Relaxed structures from a DFT study of Mg on Si's site at the Si core of the basal 90° Shockley partial in SiC (P63mc)

They can include metastable forms and reference structures, such as a clean host or a free molecule. Learned potentials proposed many of the starting structures, and made any amorphous part.

The defect in the dipole's cell (C448MgSi447, charge -2), relaxed in r2SCAN:
896
Lattice="19.5527 -20.1928 -1.5565 17.7566 20.1928 1.5522 0 0 12.3107" pbc="T T T"
Si 8.973 -2.386 -0.185
C 8.889 -5.501 -0.063
C 17.576 -17.967 -0.011
Si 19.36 -17.345 -0.007
C 19.453 -15.45 -0.008
Si 15.933 -14.8 -0.01
Si 21.238 -14.826 -0.01
C 15.969 -12.904 -0.009
C 21.282 -12.922 -0.012
Si 14.204 -12.275 -0.012
Si 19.509 -12.29 -0.011
Si 24.851 -12.31 -0.019
C 14.205 -10.398 -0.012
C 19.52 -10.397 -0.011
C 24.865 -10.4 -0.014
Si 12.429 -9.788 -0.015
Si 17.741 -9.766 -0.011
Si 23.084 -9.755 -0.012
Si 28.432 -9.759 -0.017
C 12.412 -7.912 -0.019
C 17.721 -7.872 -0.01
C 23.077 -7.845 -0.009
C 28.442 -7.834 -0.011
Si 8.882 -7.352 -0.036
Si 14.172 -7.282 -0.012
Si 19.49 -7.241 -0.009
Si 24.862 -7.196 -0.008
Si 30.236 -7.205 -0.016
C 14.13 -5.403 -0.009
C 19.436 -5.352 -0.007
C 24.835 -5.288 -0.004
C 30.265 -5.299 -0.016
Si 10.644 -4.886 -0.019
Si 5.406 -4.812 -0.021
Si 15.876 -4.748 -0.006
Si 21.203 -4.706 -0.008
Si 32.089 -4.7 -0.009
Si 26.628 -4.605 0.021
C 10.652 -3.054 -0.009
C 5.489 -2.925 -0.018
C 15.774 -2.856 0.001
C 21.083 -2.814 -0.008
C 32.188 -2.818 -0.009
Si 13.99 -2.254 0.004
Si 3.787 -2.238 0.012
Si 19.268 -2.198 -0.003
Si 24.664 -2.112 -0.002
Si 30.41 -2.104 0.012
C 13.784 -0.366 0.028
C 19.047 -0.314 0.004
C 36.005 -0.306 -0.003
C 26.583 -2.665 0.066
C 4.053 -0.346 0.073
C 30.734 -0.307 0.096
Si 5.928 0.243 0.124
Si 11.991 0.229 0.072
Si 27.232 0.558 0.355
Si 9.405 0.205 1.203
C 8.071 -3.026 1.363
Si 25.114 0.529 1.391
C 8.966 2.095 1.414
C 20.23 -17.981 1.536
Si 22.034 -17.364 1.539
C 22.118 -15.467 1.531
C 16.806 -15.432 1.53
Si 23.916 -14.852 1.523
Si 18.579 -14.811 1.529
C 13.325 -12.876 1.529
C 18.622 -12.912 1.528
C 23.952 -12.94 1.522
Si 16.854 -12.283 1.527
Si 22.176 -12.296 1.526
C 11.55 -10.402 1.526
C 16.86 -10.397 1.527
C 22.19 -10.395 1.527
C 27.539 -10.411 1.522
Si 9.773 -9.803 1.521
Si 15.084 -9.775 1.527
Si 20.408 -9.762 1.528
Si 25.76 -9.754 1.525
C 9.764 -7.937 1.51
C 15.063 -7.89 1.526
C 20.392 -7.862 1.53
C 25.762 -7.836 1.529
Si 11.53 -7.323 1.525
Si 16.825 -7.256 1.529
Si 22.17 -7.223 1.529
Si 27.549 -7.185 1.531
C 6.255 -5.454 1.516
C 11.509 -5.461 1.529
C 16.773 -5.37 1.532
C 22.122 -5.33 1.531
C 27.557 -5.271 1.54
Si 8.028 -4.876 1.457
Si 13.242 -4.786 1.53
Si 18.529 -4.725 1.532
Si 23.899 -4.67 1.53
Si 29.387 -4.657 1.537
C 2.888 -2.871 1.543
C 13.167 -2.895 1.542
C 18.412 -2.833 1.536
C 23.787 -2.777 1.527
C 29.456 -2.776 1.549
Si 6.37 -2.358 1.527
Si 11.396 -2.31 1.526
Si 16.613 -2.217 1.543
Si 21.95 -2.174 1.529
Si 33.12 -2.17 1.53
C 21.712 -0.292 1.521
C 33.384 -0.283 1.523
Si 19.909 0.326 1.536
Si 35.16 0.332 1.536
C 19.732 2.219 1.539
C 24.921 2.383 1.544
Si 5.177 2.796 1.546
Si 10.752 2.757 1.516
Si 16.158 2.82 1.546
Si 21.482 2.859 1.534
Si 31.85 2.885 1.544
C 5.246 4.696 1.536
C 10.687 4.659 1.531
C 16.069 4.71 1.542
C 21.4 4.747 1.54
C 31.92 4.782 1.546
Si 7.053 5.308 1.509
Si 12.47 5.315 1.539
Si 17.842 5.352 1.542
Si 23.153 5.399 1.544
C 7.076 7.228 1.527
C 12.443 7.224 1.541
C 17.799 7.248 1.542
C 23.119 7.282 1.543
C 28.422 7.339 1.546
Si 10.654 7.854 1.538
Si 16.014 7.868 1.543
Si 21.344 7.884 1.542
Si 26.65 7.921 1.545
C 10.657 9.769 1.542
C 16.007 9.761 1.544
C 21.328 9.764 1.541
C 26.642 9.785 1.536
Si 14.229 10.4 1.544
Si 19.558 10.394 1.543
Si 24.867 10.385 1.538
C 14.252 12.302 1.548
C 19.571 12.285 1.545
C 24.864 12.254 1.534
Si 16.039 12.928 1.548
Si 21.345 12.898 1.542
C 21.388 14.781 1.544
Si 27.677 -2.081 1.598
C 11.154 -0.42 1.593
C 1.343 -0.318 1.554
C 16.39 -0.331 1.561
Si 3.146 0.302 1.57
Si 14.572 0.284 1.585
Si 29.968 0.373 1.556
C 3.35 2.193 1.553
C 14.383 2.177 1.551
C 30.082 2.29 1.566
Si 26.669 3.002 1.59
C 26.663 4.861 1.568
Si 28.426 5.472 1.55
C 16.096 14.82 1.551
Si 17.888 15.45 1.551
C 18.005 17.345 1.558
Si 16.25 17.994 1.556
C 28.18 -0.235 1.735
C 6.743 -0.522 1.76
C 8.276 -0.526 2.473
Si 8.807 -2.357 2.906
Si 8.882 -7.338 3.044
C 8.877 -5.477 3.02
Si 10.617 -4.83 3.049
Si 24.69 -2.113 3.042
C 24.414 -0.233 2.998
Si 22.571 0.356 3.047
Si 7.939 2.719 2.973
C 7.953 4.641 3.027
C 17.575 -17.965 3.071
Si 19.36 -17.343 3.073
C 19.451 -15.448 3.07
Si 15.946 -14.783 3.069
Si 21.236 -14.824 3.068
C 15.977 -12.895 3.068
C 21.281 -12.921 3.065
Si 14.207 -12.276 3.068
Si 19.508 -12.289 3.067
Si 24.853 -12.312 3.059
C 14.207 -10.399 3.066
C 19.52 -10.396 3.068
C 24.866 -10.401 3.064
Si 12.433 -9.791 3.064
Si 17.741 -9.767 3.067
Si 23.084 -9.756 3.066
Si 28.432 -9.759 3.064
C 12.419 -7.921 3.059
C 17.72 -7.873 3.068
C 23.077 -7.847 3.068
C 28.442 -7.833 3.072
Si 14.174 -7.282 3.063
Si 19.49 -7.241 3.069
Si 24.86 -7.197 3.067
Si 30.236 -7.205 3.077
C 14.133 -5.404 3.064
C 19.437 -5.352 3.071
C 24.833 -5.291 3.067
C 30.265 -5.296 3.088
Si 5.407 -4.817 3.065
Si 15.875 -4.746 3.071
Si 21.204 -4.704 3.07
Si 32.088 -4.695 3.076
Si 26.625 -4.617 3.068
C 5.495 -2.939 3.074
C 10.574 -2.935 3.057
C 15.77 -2.853 3.078
C 21.086 -2.813 3.069
C 32.186 -2.804 3.084
C 26.573 -2.692 3.063
Si 3.782 -2.248 3.083
Si 13.981 -2.247 3.086
Si 19.272 -2.199 3.074
Si 30.414 -2.101 3.081
C 13.698 -0.366 3.141
C 3.97 -0.35 3.113
C 19.057 -0.315 3.072
C 36.011 -0.303 3.086
C 30.825 -0.243 3.074
Si 5.762 0.24 3.148
Si 0.502 0.319 3.1
Si 17.256 0.31 3.085
Si 32.566 0.355 3.067
C 6.066 2.131 3.069
C 11.662 2.12 3.087
C 17.075 2.203 3.081
C 22.36 2.245 3.078
C 32.712 2.256 3.082
C 27.528 2.39 3.133
Si 13.455 2.781 3.09
Si 18.834 2.839 3.078
Si 24.081 2.922 3.095
Si 34.479 2.867 3.08
Si 29.281 3.003 3.088
C 13.377 4.68 3.081
C 18.744 4.728 3.079
C 24.032 4.8 3.094
C 29.298 4.863 3.083
Si 9.757 5.279 3.065
Si 15.159 5.333 3.082
Si 20.506 5.368 3.08
Si 31.068 5.437 3.082
Si 25.782 5.452 3.098
C 9.757 7.206 3.075
C 15.122 7.236 3.082
C 20.464 7.26 3.08
C 25.766 7.321 3.086
Si 7.977 7.864 3.069
Si 13.334 7.859 3.082
Si 18.685 7.875 3.081
Si 23.993 7.904 3.082
Si 29.309 7.925 3.082
C 13.332 9.763 3.084
C 18.672 9.763 3.082
C 23.981 9.773 3.078
Si 11.553 10.418 3.082
Si 16.899 10.397 3.083
Si 22.21 10.39 3.08
C 11.57 12.337 3.086
C 16.919 12.294 3.086
C 22.215 12.271 3.08
Si 13.367 12.948 3.087
Si 18.698 12.917 3.085
Si 23.989 12.869 3.073
C 13.416 14.84 3.091
C 18.753 14.806 3.088
Si 20.536 15.427 3.086
Si 15.221 15.467 3.091
C 15.335 17.36 3.096
Si 18.908 17.979 3.097
Si 11.821 0.22 3.188
Si 27.887 0.572 3.414
Si 8.337 0.214 4.295
C 8.056 -3.005 4.497
Si 29.967 0.553 4.495
C 8.794 2.081 4.504
C 20.225 -17.979 4.613
Si 22.029 -17.361 4.615
C 22.116 -15.465 4.606
C 16.803 -15.434 4.609
Si 23.914 -14.85 4.598
Si 18.577 -14.813 4.61
C 13.324 -12.881 4.607
C 18.622 -12.913 4.607
C 23.952 -12.94 4.598
Si 16.854 -12.283 4.609
Si 22.175 -12.296 4.604
C 11.551 -10.402 4.601
C 16.86 -10.396 4.607
C 22.19 -10.396 4.605
C 27.538 -10.412 4.599
Si 9.773 -9.805 4.597
Si 15.084 -9.774 4.605
Si 20.408 -9.761 4.606
Si 25.76 -9.753 4.603
C 9.765 -7.94 4.583
C 15.063 -7.888 4.604
C 20.393 -7.861 4.607
C 25.761 -7.833 4.606
Si 11.529 -7.321 4.589
Si 16.825 -7.256 4.607
Si 22.171 -7.221 4.607
Si 27.545 -7.175 4.61
C 6.256 -5.46 4.598
C 11.507 -5.455 4.582
C 16.773 -5.37 4.609
C 22.127 -5.326 4.608
C 27.536 -5.248 4.62
Si 8.019 -4.867 4.556
Si 13.249 -4.797 4.604
Si 18.529 -4.725 4.61
Si 23.907 -4.664 4.605
Si 29.341 -4.599 4.611
C 2.891 -2.866 4.624
C 13.181 -2.917 4.614
C 18.413 -2.833 4.612
C 23.813 -2.765 4.597
C 29.338 -2.633 4.609
Si 11.415 -2.364 4.627
Si 6.374 -2.299 4.61
Si 16.615 -2.217 4.616
Si 21.962 -2.168 4.605
Si 33.125 -2.17 4.617
C 1.36 -0.317 4.649
C 16.407 -0.331 4.622
C 21.71 -0.29 4.586
C 33.371 -0.283 4.623
Si 14.598 0.286 4.64
Si 19.909 0.326 4.605
Si 35.157 0.335 4.627
Si 25.12 0.382 4.617
C 3.365 2.188 4.638
C 14.4 2.18 4.623
C 19.725 2.218 4.616
C 24.962 2.286 4.627
C 30.141 2.407 4.621
Si 10.682 2.684 4.599
Si 5.197 2.782 4.63
Si 16.166 2.822 4.62
Si 21.474 2.857 4.618
Si 31.89 2.935 4.621
C 10.654 4.618 4.611
C 5.254 4.687 4.617
C 16.074 4.712 4.619
C 21.395 4.747 4.618
C 31.941 4.814 4.62
C 26.659 4.852 4.636
Si 7.061 5.294 4.589
Si 12.453 5.295 4.616
Si 17.845 5.353 4.619
Si 23.145 5.411 4.623
Si 28.427 5.455 4.629
C 7.079 7.221 4.605
C 12.435 7.213 4.618
C 17.8 7.249 4.62
C 23.114 7.291 4.62
C 28.424 7.328 4.622
Si 10.652 7.854 4.615
Si 16.016 7.868 4.62
Si 21.341 7.887 4.62
Si 26.651 7.921 4.621
C 10.657 9.769 4.619
C 16.008 9.762 4.621
C 21.326 9.766 4.619
C 26.643 9.783 4.613
Si 14.23 10.402 4.622
Si 19.557 10.395 4.621
Si 24.868 10.387 4.615
C 14.252 12.306 4.626
C 19.57 12.285 4.623
C 24.866 12.258 4.611
Si 16.039 12.93 4.625
Si 21.344 12.898 4.62
C 16.097 14.821 4.629
C 21.387 14.779 4.623
Si 17.89 15.451 4.629
C 18.006 17.347 4.637
Si 16.252 17.995 4.635
Si 27.383 -2.061 4.654
C 6.592 -0.402 4.69
C 26.891 -0.238 4.725
Si 3.175 0.297 4.671
Si 26.672 2.988 4.655
C 11.024 -0.534 4.837
C 9.482 -0.554 5.514
Si 8.973 -2.386 5.971
C 19.45 -15.451 6.148
Si 15.931 -14.8 6.148
Si 21.236 -14.826 6.147
C 15.97 -12.904 6.145
C 21.281 -12.923 6.144
Si 14.204 -12.275 6.146
Si 19.508 -12.291 6.146
Si 24.851 -12.31 6.136
C 14.205 -10.397 6.143
C 19.52 -10.397 6.145
C 24.865 -10.4 6.141
Si 12.429 -9.788 6.141
Si 17.741 -9.766 6.145
Si 23.083 -9.756 6.144
Si 28.432 -9.759 6.139
C 12.412 -7.912 6.136
C 17.721 -7.872 6.145
C 23.075 -7.847 6.146
C 28.441 -7.833 6.146
Si 8.882 -7.352 6.12
Si 14.172 -7.282 6.143
Si 19.491 -7.24 6.146
Si 24.859 -7.197 6.145
Si 30.235 -7.203 6.139
C 8.889 -5.501 6.092
C 14.13 -5.403 6.147
C 19.437 -5.351 6.148
C 24.829 -5.291 6.149
C 30.26 -5.294 6.136
Si 10.644 -4.886 6.136
Si 5.407 -4.812 6.135
Si 15.876 -4.747 6.149
Si 21.204 -4.704 6.146
Si 32.078 -4.684 6.148
C 10.652 -3.054 6.147
C 5.49 -2.925 6.138
C 21.087 -2.811 6.143
C 32.161 -2.784 6.145
Si 19.271 -2.197 6.149
Si 30.37 -2.089 6.135
C 19.054 -0.313 6.15
C 30.645 -0.204 6.077
Si 32.484 0.366 6.138
C 11.689 2.121 6.142
Si 7.95 2.723 6.092
C 7.956 4.644 6.126
Si 9.758 5.282 6.145
Si 7.976 7.863 6.147
C 17.568 -17.967 6.151
Si 19.355 -17.346 6.153
Si 26.619 -4.614 6.177
C 15.775 -2.856 6.156
C 26.559 -2.69 6.224
Si 13.991 -2.254 6.159
Si 3.788 -2.238 6.168
Si 24.644 -2.104 6.171
C 13.785 -0.366 6.182
C 4.054 -0.346 6.231
C 24.267 -0.261 6.153
C 36.007 -0.303 6.164
Si 11.992 0.229 6.226
Si 0.49 0.321 6.176
Si 17.246 0.309 6.164
Si 22.525 0.342 6.15
C 6.097 2.14 6.186
C 17.07 2.202 6.162
C 22.352 2.241 6.153
C 32.697 2.258 6.159
C 27.522 2.392 6.19
Si 13.467 2.793 6.153
Si 18.832 2.837 6.158
Si 24.078 2.92 6.157
Si 34.471 2.863 6.164
Si 29.275 2.962 6.172
C 13.383 4.686 6.156
C 18.743 4.727 6.158
C 24.029 4.802 6.153
C 29.295 4.84 6.165
Si 15.162 5.336 6.156
Si 20.506 5.367 6.159
Si 31.063 5.429 6.162
Si 25.78 5.457 6.166
C 9.758 7.208 6.152
C 15.124 7.237 6.158
C 20.464 7.259 6.159
C 25.765 7.325 6.159
Si 13.335 7.858 6.156
Si 18.685 7.875 6.159
Si 23.993 7.905 6.159
Si 29.31 7.925 6.158
C 13.334 9.761 6.159
C 18.672 9.763 6.16
C 23.981 9.774 6.155
Si 11.555 10.414 6.159
Si 16.898 10.397 6.161
Si 22.21 10.39 6.157
C 11.575 12.327 6.164
C 16.919 12.295 6.164
C 22.215 12.271 6.158
Si 13.368 12.949 6.166
Si 18.698 12.918 6.163
Si 23.989 12.866 6.152
C 13.418 14.845 6.171
C 18.753 14.808 6.166
Si 20.537 15.43 6.165
Si 15.223 15.467 6.169
C 15.337 17.362 6.174
Si 18.91 17.98 6.179
Si 5.929 0.243 6.28
Si 27.18 0.562 6.399
Si 9.405 0.204 7.358
C 8.071 -3.026 7.519
Si 8.028 -4.876 7.613
C 8.967 2.095 7.569
C 20.225 -17.982 7.693
Si 22.03 -17.365 7.695
C 22.116 -15.468 7.687
C 16.798 -15.438 7.686
Si 23.915 -14.852 7.679
Si 18.572 -14.815 7.686
C 13.326 -12.878 7.684
C 18.62 -12.915 7.684
C 23.952 -12.941 7.677
Si 16.852 -12.285 7.684
Si 22.175 -12.297 7.682
C 11.55 -10.404 7.681
C 16.859 -10.398 7.683
C 22.19 -10.396 7.683
C 27.539 -10.411 7.678
Si 9.773 -9.805 7.677
Si 15.083 -9.776 7.683
Si 20.407 -9.763 7.684
Si 25.759 -9.753 7.68
C 9.764 -7.939 7.666
C 15.063 -7.891 7.681
C 20.391 -7.864 7.685
C 25.761 -7.835 7.684
Si 11.53 -7.324 7.681
Si 16.825 -7.256 7.684
Si 22.167 -7.225 7.685
Si 27.547 -7.183 7.689
C 6.256 -5.455 7.671
C 11.509 -5.461 7.684
C 16.773 -5.37 7.687
C 22.118 -5.334 7.686
C 27.552 -5.27 7.698
Si 13.242 -4.786 7.685
Si 18.529 -4.725 7.687
Si 23.894 -4.677 7.685
Si 29.38 -4.653 7.687
C 2.888 -2.871 7.699
C 13.168 -2.895 7.697
C 18.414 -2.832 7.689
C 23.773 -2.794 7.686
C 29.442 -2.771 7.683
Si 6.371 -2.358 7.683
Si 11.396 -2.31 7.682
Si 16.614 -2.216 7.697
Si 21.945 -2.171 7.688
Si 33.103 -2.165 7.696
Si 27.658 -2.081 7.721
C 11.155 -0.42 7.748
C 1.343 -0.318 7.713
C 16.392 -0.331 7.713
C 21.677 -0.295 7.684
C 33.34 -0.277 7.682
Si 3.146 0.301 7.727
Si 14.573 0.284 7.738
Si 19.895 0.325 7.693
Si 35.136 0.333 7.695
Si 29.912 0.391 7.688
Si 25.19 0.53 7.691
C 3.35 2.193 7.71
C 14.383 2.177 7.705
C 19.727 2.219 7.696
C 30.078 2.295 7.702
C 24.926 2.392 7.703
Si 5.177 2.796 7.702
Si 10.752 2.757 7.671
Si 16.158 2.819 7.701
Si 21.479 2.856 7.696
Si 31.843 2.886 7.705
Si 26.664 3.036 7.719
C 5.246 4.696 7.692
C 10.687 4.659 7.686
C 16.069 4.71 7.697
C 21.398 4.746 7.698
C 31.918 4.783 7.699
C 26.662 4.885 7.706
Si 7.053 5.308 7.665
Si 12.47 5.315 7.695
Si 17.842 5.352 7.697
Si 23.152 5.4 7.701
Si 28.431 5.471 7.7
C 7.076 7.228 7.682
C 12.443 7.224 7.696
C 17.799 7.248 7.698
C 23.119 7.284 7.699
C 28.425 7.34 7.694
Si 10.654 7.854 7.693
Si 16.014 7.868 7.698
Si 21.344 7.884 7.698
Si 26.651 7.92 7.698
C 10.657 9.769 7.697
C 16.007 9.761 7.699
C 21.328 9.765 7.697
C 26.642 9.784 7.691
Si 14.229 10.401 7.699
Si 19.558 10.394 7.699
Si 24.867 10.385 7.693
C 14.252 12.304 7.703
C 19.571 12.286 7.701
C 24.865 12.254 7.69
Si 16.039 12.93 7.703
Si 21.346 12.899 7.698
C 16.096 14.822 7.707
C 21.388 14.781 7.7
Si 17.888 15.45 7.707
C 18.004 17.346 7.714
Si 16.25 17.996 7.715
C 28.16 -0.236 7.751
C 6.744 -0.522 7.916
C 8.277 -0.526 8.628
Si 8.807 -2.357 9.062
C 30.75 -0.308 9.108
Si 27.212 0.608 9.139
Si 7.939 2.719 9.128
C 17.561 -17.97 9.225
Si 19.349 -17.347 9.228
C 19.447 -15.451 9.225
Si 15.934 -14.791 9.226
Si 21.233 -14.826 9.223
C 15.976 -12.898 9.224
C 21.28 -12.922 9.221
Si 14.206 -12.279 9.224
Si 19.506 -12.292 9.223
Si 24.853 -12.312 9.214
C 14.207 -10.401 9.222
C 19.519 -10.398 9.223
C 24.866 -10.401 9.219
Si 12.432 -9.793 9.219
Si 17.74 -9.768 9.223
Si 23.084 -9.756 9.221
Si 28.432 -9.758 9.219
C 12.418 -7.922 9.215
C 17.719 -7.874 9.223
C 23.077 -7.846 9.223
C 28.441 -7.833 9.227
Si 8.882 -7.339 9.2
Si 14.174 -7.283 9.218
Si 19.489 -7.242 9.224
Si 24.861 -7.195 9.223
Si 30.235 -7.204 9.23
C 8.878 -5.477 9.175
C 14.133 -5.404 9.22
C 19.435 -5.353 9.226
C 24.834 -5.288 9.224
C 30.263 -5.297 9.238
Si 5.407 -4.818 9.221
Si 10.618 -4.83 9.205
Si 15.876 -4.746 9.226
Si 21.202 -4.707 9.225
Si 32.087 -4.699 9.233
Si 26.625 -4.603 9.226
C 5.495 -2.94 9.229
C 10.575 -2.935 9.212
C 15.771 -2.852 9.233
C 21.08 -2.817 9.227
C 32.184 -2.819 9.24
C 26.577 -2.661 9.224
Si 3.782 -2.248 9.238
Si 13.981 -2.247 9.241
Si 19.268 -2.198 9.23
Si 24.651 -2.121 9.207
Si 30.41 -2.099 9.213
C 19.044 -0.315 9.23
C 24.292 -0.287 9.186
C 35.994 -0.304 9.239
Si 17.25 0.31 9.242
Si 22.525 0.334 9.22
Si 32.46 0.344 9.234
C 6.066 2.131 9.224
C 11.662 2.119 9.242
C 17.072 2.203 9.237
C 22.358 2.237 9.236
C 32.68 2.246 9.242
C 27.536 2.432 9.25
Si 13.455 2.781 9.245
Si 18.831 2.84 9.234
Si 24.084 2.922 9.245
Si 34.452 2.858 9.241
C 7.953 4.641 9.182
C 13.377 4.679 9.236
C 18.743 4.728 9.235
C 29.294 4.863 9.225
Si 9.757 5.279 9.22
Si 15.159 5.333 9.237
Si 20.506 5.369 9.235
Si 31.062 5.43 9.242
C 9.757 7.206 9.23
C 15.122 7.236 9.237
C 20.464 7.261 9.236
C 25.769 7.32 9.242
Si 7.976 7.864 9.225
Si 13.333 7.859 9.237
Si 18.685 7.875 9.236
Si 23.995 7.903 9.238
Si 29.311 7.92 9.236
C 13.332 9.763 9.238
C 18.672 9.763 9.237
C 23.982 9.773 9.233
Si 11.553 10.419 9.237
Si 16.899 10.398 9.238
Si 22.211 10.39 9.235
C 11.569 12.338 9.24
C 16.919 12.295 9.241
C 22.216 12.271 9.236
Si 18.698 12.918 9.24
Si 23.989 12.869 9.229
Si 13.366 12.951 9.24
C 13.412 14.845 9.241
C 18.753 14.807 9.244
Si 20.536 15.428 9.241
Si 15.217 15.47 9.245
C 15.324 17.366 9.248
C 3.971 -0.35 9.268
C 13.7 -0.365 9.295
Si 5.762 0.24 9.303
Si 11.822 0.22 9.343
Si 0.491 0.318 9.254
Si 29.287 2.98 9.261
C 24.032 4.802 9.251
Si 25.787 5.449 9.253
Si 18.907 17.979 9.254
Si 8.338 0.213 10.45
C 9.765 -7.94 10.738
Si 11.529 -7.321 10.744
C 11.507 -5.455 10.737
Si 8.019 -4.867 10.711
C 8.057 -3.006 10.652
Si 25.19 0.391 10.682
C 8.794 2.081 10.659
Si 7.061 5.294 10.744
C 20.225 -17.98 10.764
Si 22.028 -17.361 10.768
C 22.116 -15.466 10.76
C 16.799 -15.438 10.764
Si 23.914 -14.85 10.753
Si 18.573 -14.815 10.764
C 13.323 -12.883 10.764
C 18.621 -12.915 10.763
C 23.952 -12.94 10.753
Si 16.853 -12.285 10.762
Si 22.175 -12.296 10.758
C 11.55 -10.404 10.758
C 16.859 -10.397 10.763
C 22.19 -10.396 10.76
C 27.538 -10.412 10.755
Si 9.774 -9.806 10.752
Si 15.083 -9.775 10.76
Si 20.408 -9.762 10.761
Si 25.76 -9.752 10.758
C 15.062 -7.889 10.76
C 20.392 -7.862 10.762
C 25.762 -7.831 10.762
Si 16.824 -7.256 10.762
Si 22.17 -7.223 10.762
Si 27.545 -7.172 10.765
C 6.256 -5.461 10.753
C 16.772 -5.37 10.765
C 22.124 -5.33 10.764
C 27.539 -5.242 10.775
Si 13.249 -4.797 10.759
Si 18.528 -4.726 10.765
Si 23.905 -4.672 10.765
Si 29.35 -4.599 10.768
C 2.89 -2.866 10.778
C 13.182 -2.916 10.769
C 18.411 -2.834 10.769
C 23.803 -2.783 10.765
C 29.365 -2.652 10.772
Si 11.415 -2.364 10.782
Si 6.375 -2.299 10.765
Si 16.614 -2.217 10.773
Si 21.953 -2.172 10.761
Si 33.117 -2.179 10.769
Si 27.447 -2.055 10.809
C 6.593 -0.402 10.845
C 1.357 -0.318 10.8
C 16.404 -0.331 10.781
C 21.667 -0.296 10.755
C 33.336 -0.291 10.769
Si 3.173 0.297 10.825
Si 14.597 0.286 10.797
Si 19.887 0.325 10.768
Si 35.128 0.33 10.776
Mg 29.646 0.385 10.759
C 3.364 2.187 10.792
C 14.399 2.18 10.779
C 19.722 2.219 10.773
C 24.979 2.285 10.77
C 30.079 2.447 10.789
Si 10.683 2.684 10.755
Si 5.197 2.781 10.785
Si 16.165 2.822 10.776
Si 21.473 2.859 10.768
Si 31.821 2.903 10.781
Si 26.692 2.982 10.803
C 10.654 4.618 10.766
C 5.253 4.686 10.772
C 16.073 4.712 10.775
C 21.396 4.749 10.774
C 26.668 4.846 10.794
C 31.934 4.804 10.779
Si 12.453 5.295 10.772
Si 17.844 5.354 10.774
Si 23.146 5.412 10.777
Si 28.437 5.448 10.782
C 7.079 7.22 10.76
C 12.435 7.213 10.773
C 17.8 7.249 10.775
C 23.115 7.291 10.777
C 28.426 7.325 10.777
Si 10.652 7.854 10.77
Si 16.015 7.868 10.775
Si 21.342 7.887 10.775
Si 26.654 7.916 10.778
C 10.657 9.769 10.774
C 16.007 9.762 10.776
C 21.327 9.766 10.774
C 26.643 9.78 10.769
Si 14.23 10.402 10.776
Si 19.557 10.395 10.776
Si 24.869 10.385 10.771
C 14.252 12.305 10.778
C 19.57 12.285 10.778
C 24.866 12.257 10.767
Si 16.038 12.93 10.779
Si 21.345 12.897 10.776
C 16.095 14.822 10.782
C 21.387 14.779 10.778
Si 17.888 15.451 10.783
C 18.002 17.348 10.79
Si 16.245 17.995 10.789
C 27.159 -0.186 10.907
C 11.025 -0.534 10.992
C 9.482 -0.554 11.669
C 24.292 -0.255 12.225
Si 7.95 2.723 12.247
Si 0.488 0.32 12.325
Si 17.242 0.309 12.325
Si 22.525 0.347 12.27
Si 32.463 0.343 12.304
C 6.097 2.14 12.34
C 11.689 2.121 12.298
C 17.07 2.203 12.319
C 22.36 2.243 12.3
C 32.682 2.245 12.315
Si 13.467 2.793 12.309
Si 18.831 2.838 12.313
Si 24.085 2.925 12.298
Si 34.455 2.856 12.315
Si 29.277 2.959 12.32
C 7.956 4.644 12.282
C 13.382 4.686 12.311
C 18.742 4.727 12.314
C 24.034 4.801 12.307
C 29.285 4.848 12.341
Si 9.758 5.282 12.3
Si 15.162 5.336 12.312
Si 20.506 5.368 12.313
Si 25.79 5.445 12.327
Si 31.058 5.423 12.315
C 9.758 7.208 12.308
C 15.124 7.237 12.313
C 20.463 7.26 12.314
C 25.77 7.316 12.318
Si 7.976 7.863 12.302
Si 13.335 7.858 12.311
Si 18.685 7.875 12.314
Si 23.996 7.902 12.314
Si 29.31 7.921 12.315
C 13.334 9.761 12.314
C 18.672 9.763 12.315
C 23.983 9.772 12.311
Si 11.555 10.414 12.314
Si 16.898 10.397 12.316
Si 22.211 10.389 12.313
C 11.575 12.326 12.318
C 16.918 12.295 12.318
C 22.216 12.27 12.313
Si 13.369 12.944 12.319
Si 18.698 12.918 12.318
Si 23.99 12.866 12.307
C 13.42 14.832 12.323
C 18.752 14.808 12.321
Si 20.536 15.43 12.32
Si 15.221 15.465 12.323
C 15.335 17.36 12.328
Si 18.908 17.979 12.333
C 27.515 2.383 12.377
